Computed values

SrCaAu2Sn2 (P-3m1), (11-20) surface, 7.2 Å film; DFT-LDA (remark: doubtful: it includes the strain energy of another functional's geometry); surface energy γ 1.12 J/m2
GaNbF6(001) surface (Fm-3m, cubic), 13.4 Å film; HSE12; computed direct band gap 4.110 eV
PuIn (P4/mmm); r2SCAN meta-GGA; net spin moment 2.88 μB/atom
NaIO3(100) surface (Pnma, orthorhombic), 9.6 Å film; DFT-LDA; E_vac − E_VBM 6.93 eV
Cd2Pb3S5 (C2/m, monoclinic), Ga_Pb center (site 1 of 2), 1 in 9; GGA-PBEsol; energy of substitution 0.72 eV
Sn3InCuAu (P3m1, trigonal); vdW-DF-C09; DOS within ~0.4 eV of EF 0.389 states/eV per atom
Sn2BaCs2S4 (C2/m, monoclinic); HSE06 hybrid DFT; computed Eg 1.37 eV
TiZr4Hf2Sc (P4/mmm, tetragonal), Mg_Ti center, 1 in 4; GGA-PBEsol; DOS within ~0.4 eV of EF 1.371 states/eV per atom
SnPd2Ti (I4/mmm, tetragonal); PET-OMat-S (machine-learned potential); Hill shear modulus 25.75 GPa; Hill-averaged Young's modulus 72.81 GPa; c11 194.1 GPa; c12 89.22 GPa; c13 136.8 GPa; c33 155.2 GPa
HfCaO3 (R-3, rhombohedral); AM05; computed Eg 5.13 eV
Bi2Si3O9 (P6_3/m, hexagonal), Er_Bi center, 1 in 4; r2SCAN meta-GGA; net spin magnetisation per cell 3 μB; highest spin moment of any atom 2.944 μB
Pd5In2Ge (Pbam), (100) surface, 11.2 Å film; r²SCAN+SOC (remark: doubtful: it includes the strain energy of another functional's geometry); surface energy γ 1.02 J/m2
Al5Ni3Pt2(101) surface (P4/mmm, tetragonal), 5.8 Å film; r2SCAN meta-GGA; average nearest-neighbour interatomic distance 2.426 Å; vertical distance between the film's topmost and bottommost nuclei 5.526 Å; smallest interatomic separation 2.369 Å
PdTi5Sb2 (C2/c, monoclinic), Nb_Ti center (6-fold site), 1 in 20; r2SCAN meta-GGA; cell parameter a 11.68 Å; lattice parameter b 10.45 Å; lattice constant c 5.217 Å; mean distance between the dopant and its 6 nearest neighbours 2.722 Å; volume change per atom 0.272 %
Sc2Te, (100) film, about 8 Å thick, with Hf for the outermost Sc; vdW-DF3-opt1; vacuum work function 3.95 eV
Zn2PdTa(110) surface (P4/mmm, tetragonal), 10.1 Å film; HSE12; DOS within ~0.2 eV of EF 0.393 states/eV per atom
GeSb2Te4 (R3m, rhombohedral), Mg_Ge center, 14.3% Mg; r²SCAN+rVV10; cell parameter a 4.230 Å; lattice constant c 42.79 Å; mean distance between the dopant and its 3 nearest neighbours 2.851 Å; volume change per atom 0.157 %
BiInO2(10-10) surface (P6_3/mmc, hexagonal), 14.5 Å film; HISS; computed Eg 0.00 eV
Ba3SiO5 (I4/mcm), Te substituting for Si, 1 in 4; r²SCAN+D4; computed widest band gap in the vicinity of the Fermi level 2.704 eV; computed HOMO-LUMO gap 2.704 eV
YSc4Ni5 (P4/mmm); r2SCAN meta-GGA; cell volume per atom 16.3 Å3/atom
Cu5Rh(010) surface (C2/m, monoclinic), 3.6 Å film; r2SCAN meta-GGA; DOS within ~0.2 eV of EF 0.590 states/eV per atom
Cd3LiRbO4(010) surface (Cm, monoclinic), 7.3 Å film; GGA-PBEsol; E_vac − E_VBM 4.74 eV
GaRhSb(110) surface (F-43m, cubic), 10.8 Å film; r²SCAN+rVV10; DOS within ~0.2 eV of EF 0.464 states/eV per atom
Mg5LaBaSi3 (Imm2, orthorhombic); GGA-PBEsol; ΔEf -0.33 eV/atom